DFT results

[r2SCAN+rVV10] scheelite LuNbO4 in I41/a (remark: doubtful): electron effective mass = 2.31 m_0
[DFT-LDA] antiferroelectric sodium cyanide: mean atomic volume = 14.3 A^3/atom
[HSE06 hybrid DFT] hafnium digermanide (HfGe2) in Cmcm, +2% [001] uniaxial strain: density of electronic states g(E) within roughly 0.2 eV on either side of the Fermi level = 0.262 states/eV per atom, E_strain = 3.804 meV atom⁻¹, uniaxial stress (+ tensile, − compressive) = 3.309 GPa
[r2SCAN meta-GGA] Mg2Pb2SnS5 in R3m, -2.4% uniaxial strain along [0001]: strain averaged over the two transverse directions = 0.804 %
[MACE-MPA-0 (machine-learned potential)] ZnIn2S2Te2 in P1: isotropic shear modulus μ (Hill approximation) = 16.01 GPa, Young's modulus E in the Hill approximation = 40.88 GPa, max. Γ phonon freq. (computed cell) = 285.5 cm-1, Voigt-Reuss-Hill Poisson ratio ν_VRH = 0.276, longitudinal acoustic velocity (polycrystalline average) = 3.283 km/s, isotropic aggregate VS = 1.825 km/s
[HSE06 hybrid DFT] CaTiPt2Sn in I-4m2: mean atomic volume = 20.6 A^3/atom
[PET-OMat-S (machine-learned potential)] BeZn2Se2Te in P3m1: mean atomic volume = 23.3 A^3/atom
[SOGGA] Na2ScO6Cl in R-3: elastic Debye temperature θD = 715.3 K
[PBEsol+DMFT] iron monosilicide (FeSi) in P6/mmm, same cell size and shape as FeGe: max. long-lived d moment (PM state) = 1.153 μB, largest unscreened (instantaneous) d-shell local moment = 2.000 μB, quasiparticle mass renormalization = 2.828
[SCAN] Ca2Pd3Si in R-3m: density of electronic states g(E) within roughly 0.2 eV on either side of the Fermi level = 0.298 states/eV per atom
[r2SCAN meta-GGA] Al4P3As in P3m1 (remark: without LO-TO splitting): top zone-centre optical mode = 462 cm-1
[SOGGA] CdHgZn2Se4 in P-42m: electron effective mass = 0.04 m_0
[DFT-LDA] MoWTe4 in P-3m1, superlattice with 2/2 periodicity: theoretical E_gap = 0.90 eV
[DFT (PBEsol)] MgScSi2 in P4/mmm: (ρλ)_avg over directions = 9.073 10⁻¹⁶ Ω m², ab-plane ρ × λ = 8.174 10⁻¹⁶ Ω m², ρλ along the c-axis = 11.63 10⁻¹⁶ Ω m², Voigt-Reuss-Hill Poisson ratio ν_VRH = 0.293, longitudinal acoustic velocity (polycrystalline average) = 6.614 km/s, isotropic aggregate VS = 3.581 km/s
[HISS] YCd2BiO6 in R3: compression modulus = 161 GPa
[HSE06 hybrid DFT] SrRhFeB2 in I-4m2 (remark: doubtful: a missing or small moment may come from starting with too little spin, or none; without LO-TO splitting): top zone-centre optical mode = 693 cm-1
[PET-OMat-S (machine-learned potential)] CoPdSn2 in P-3m1: stiffness matrix element C44 = 72.91 GPa, Voigt-Reuss-Hill Poisson ratio ν_VRH = 0.329, longitudinal acoustic velocity (polycrystalline average) = 4.320 km/s, isotropic aggregate VS = 2.183 km/s, elastic Debye temperature θD = 273.6 K
[rigid-ion Morse (force field)] ramsdellite TiO2 in Pnma, at 10 GPa (remark: without LO-TO splitting): top zone-centre optical mode = 932 cm-1; vs expt.: TiO2 (rutile, P42/mnm) at ambient pressure: highest zone-centre phonon 826 cm⁻¹ (B2g, highest Raman-active mode)
[PET-MAD-S 1.6 (machine-learned potential)] W8AlGa3 in Immm: compression modulus = 218 GPa
[DFT (PBEsol)] Pb2SeTe in P-3m1: lowest Γ-point phonon frequency excluding acoustic modes (imaginary reported as negative) = 22.14 cm-1
[DSH] Ga2AlBP4 in P3m1, +1.5% (10-10) biaxial strain: theoretical Eg^dir = 1.386 eV
[r2SCAN meta-GGA] InGa6P7 in R3m, -2% (0001) biaxial strain (remark: without LO-TO splitting): top zone-centre optical mode = 402 cm-1
[vdW-DF-cx] AuCu5Sn2 in Amm2: theoretical E_gap = 0.00 eV
[r2SCAN meta-GGA] hcp Ga in P63/mmc: ab-plane ρ × λ = 5.074 10⁻¹⁶ Ω m², ρλ along the c-axis = 5.182 10⁻¹⁶ Ω m²
[r2SCAN meta-GGA] HgZn4S5 in I-4, +1.6% (001) biaxial strain: lattice strain perpendicular to the (001) planes = -2.028 %
[LAK] Cd4Te3O in P-43m (remark: doubtful: so small a gap may close between the k-points): theoretical E_gap = 0.09 eV
[r2SCAN meta-GGA] Ba2Ga4Se3STe4 in Pm (remark: doubtful: two programs disagree under PBEsol): average distance from S to its 2 nearest neighbors = 2.312 angstrom
[DFT-LDA] TiIr5 in Cmmm: density of electronic states g(E) within roughly 0.2 eV on either side of the Fermi level = 0.831 states/eV per atom
[optPBE-vdW] Ba4LiZn in P4/mmm: theoretical E_gap = 0.00 eV
[DFT (PBEsol)] rhombohedral lead zirconate in R3c: stiffness matrix element C44 = 48.79 GPa, max. Γ phonon freq. (computed cell) = 772.0 cm-1, Voigt-Reuss-Hill Poisson ratio ν_VRH = 0.293, longitudinal acoustic velocity (polycrystalline average) = 4.778 km/s, isotropic aggregate VS = 2.587 km/s, elastic Debye temperature θD = 354.8 K
[r2SCAN meta-GGA] MgTe in F-43m, -2% biaxial strain in the (111) plane: E_strain = 5.702 meV atom⁻¹, average of the two in-plane principal stresses (tension taken as positive) = -1.413 GPa
[HSE12] RbNa2Sc3Se6 in Cm: theoretical E_gap = 2.66 eV